formula & symmetry & system & method & result \\
\hline
In$_2$BiS$_4$ & Imma & - & r2SCAN+rVV10 & magnetization M 0.00 μB per atom \\
LaInB$_2$O$_6$ & R-3 & - & r2SCAN & compression modulus 145 GPa \\
IrPTe & Pbca & - & r2SCAN & compression modulus 158 GPa \\
Ti5Si3 & P63/mcm & spin-orbit: if heavy & r2SCAN & Allen–Dynes logarithmic average frequency 24.0 meV; product λ⟨ω²⟩ of EPC constant and mean square phonon frequency in r2SCAN, with any SOC correction 199 meV² \\